MnMgO2 in P2_1/m, monoclinic (+1.5% [100]/[010] shear strain) was studied in HSEsol, where its net magnetic moment equals 0.00 μB/atom.